Crystal; Theory; Remark; Result
loellingite FeAs2(101)/cubic BaSnO3(100); r2SCAN+rVV10 with HSE06 band edges; -; "valence offset (film less substrate) 1.61 eV; conduction offset (film less substrate) 0.350 eV"
Pm-3m Ni3Si(110) on I-42d AgGaS2(101); r2SCAN+rVV10 with HSE06 band edges; this method failed a lab check: a barrier's change between two metals on one substrate; "electron barrier 1.03 eV; hole barrier 1.24 eV"
monoclinic Ta2O5(100)/rhombohedral MoS2(0001); r2SCAN+rVV10; -; "work of separation 0.386 J/m²; shortest distance across 2.99 Å; interface dipole 0.101 eV"
F-43m InP(110) on Pmc21 ScAlN2(010) [wurtzite (10-10)]; r2SCAN+rVV10; -; "work of separation 1.32 J/m²; shortest distance across 2.21 Å; interface dipole 2.27 eV"
tetragonal Sn(100)/cubic Xe(100); r2SCAN+rVV10; -; "shortest distance across 4.11 Å; interface dipole 0.197 eV"
P-3m1 SrMg2Sb2(10-11) on P63mc BeO(11-20); r2SCAN+rVV10 with HSE06 band edges; -; "valence offset (film less substrate) 5.22 eV; conduction offset (film less substrate) -3.08 eV"
cubic Mg2Sn(110)/tetragonal CuGaS2(110), lattice match 3; r2SCAN+rVV10; -; "work of separation 0.843 J/m²; shortest distance across 2.38 Å; interface dipole -0.989 eV"
Zn0.4375Cd0.5625Se/Cd0.875Mg0.125S0.875Se0.125 heterojunction on a (001) Zn0.5Cd0.5Se substrate; HSE06 + SOC; -; "electron barrier from the first layer into the second -0.0280 eV; hole barrier from the first layer into the second 0.537 eV; computed first layer's gap 1.68 eV; computed second layer's gap 2.19 eV"
3C-Ag(100)/orthorhombic PrScO3(101), lattice match 3; r2SCAN+rVV10; this method failed a lab check: work of separation; work of separation 1.12 J/m²
δ-TaNi3(010)/fcc Cu(110), lattice match 4; r2SCAN+rVV10; -; "work of separation 4.12 J/m²; shortest distance across 2.28 Å; contact potential 0.305 eV"
bilayer with InOCl on top of GeSe; HSE06 with r2SCAN's spin-orbit shift; -; "computed lower sheet's gap 1.82 eV; computed upper sheet's gap 4.25 eV"
cubic TiN(100)/tetragonal BaAl2Te4(100); r2SCAN+rVV10; -; "shortest distance across 3.14 Å; interface dipole -0.688 eV"
TiSi2(010) [Fddd] on cubic CuI(110); r2SCAN+rVV10 with HSE06 band edges; this method failed a lab check: a barrier's change between two metals on one substrate; "electron barrier 1.55 eV; hole barrier 1.01 eV"
cubic TiC(100)/cubic TiN(100); r2SCAN+rVV10; -; "work of separation 4.03 J/m²; shortest distance across 2.10 Å; contact potential 1.72 eV"
full-Heusler Co2MnSn(111)/cubic TaN(100), lattice match 2; r2SCAN+rVV10; -; "work of separation 3.30 J/m²; shortest distance across 1.92 Å; contact potential 1.08 eV"
tetragonal AlGaAs2(100) [zincblende (110)]/tetragonal CdSiAs2(110); r2SCAN+rVV10 with HSE06 band edges; -; "valence offset (film less substrate) -0.0629 eV; conduction offset (film less substrate) 0.233 eV"
cubic HfB12(110) on cubic Y2Ti2O7(110); r2SCAN+rVV10 with HSE06 band edges; this method failed a lab check: a barrier's change between two metals on one substrate; "electron barrier 0.549 eV; hole barrier 3.95 eV"
P42/mnm MnO2(110) on P42/mnm TiO2(110), fit 2; r2SCAN+rVV10; -; "work of separation 2.43 J/m²; shortest distance across 1.88 Å; interface dipole 0.611 eV"
HfS3 on InSe; r2SCAN+rVV10; -; "binding energy 14.1 meV/Å²; spacing 3.43 Å; interface dipole -0.0255 eV"
orthorhombic WTe2(001)/cubic TiC(100); r2SCAN+rVV10; -; "work of separation 0.541 J/m²; shortest distance across 2.97 Å; contact potential -0.140 eV"
GaP(110) contacted by NbB2; r²SCAN; -; interface energy 1.19 J/m²
tetragonal ScVO4(110)/hexagonal Na3As(10-10); r2SCAN+rVV10 with HSE06 band edges; -; "valence offset (film less substrate) -3.56 eV; conduction offset (film less substrate) -0.141 eV"
Fm-3m RbI(100) on Fm-3m NaCl(100); r2SCAN+rVV10 with HSE06 band edges; -; "valence offset (film less substrate) 1.36 eV; conduction offset (film less substrate) -0.724 eV"
cubic CdTe(110)/antifluorite Na2O(110); r2SCAN+rVV10 with HSE06 band edges; -; "valence offset (film less substrate) 1.08 eV; conduction offset (film less substrate) -1.22 eV"
tetragonal WO3(001)/rhombohedral Bi2Te3(0001); r2SCAN+rVV10; -; "work of separation 0.211 J/m²; shortest distance across 3.07 Å; interface dipole 1.02 eV"
LaOI on BiOI; r2SCAN+rVV10; -; "binding energy 10.3 meV/Å²; spacing 3.83 Å; interface dipole -0.0128 eV"
cubic TaIr3(110)/cubic RuSi(110); r2SCAN+rVV10; -; "shortest distance across 2.41 Å; interface dipole -0.582 eV"
BN on SnSe; HSE06 with r2SCAN's spin-orbit shift; -; "computed lower sheet's gap 1.51 eV; computed upper sheet's gap 5.65 eV"
rhombohedral NiS(02-21)/monoclinic XeF3(10-1); r2SCAN+rVV10; -; "shortest distance across 1.77 Å; interface dipole -0.805 eV"
cubic TbHg(110)/trigonal CaMg2As2(0001); r2SCAN+rVV10; -; "shortest distance across 2.73 Å; interface dipole 0.603 eV"
KTaO3/KNb0.75Sb0.25O3 heterojunction on a (001) KNb0.75Sb0.25O3 substrate; a dielectric-dependent hybrid + SOC; -; "hole barrier from the first layer into the second -0.00157 eV; computed first layer's gap 3.78 eV; computed second layer's gap 3.20 eV"
Pnnm PtO2(010) on Cmcm YBO3(100); r2SCAN+rVV10 with HSE06 band edges; -; "valence offset (film less substrate) 1.18 eV; conduction offset (film less substrate) -3.82 eV"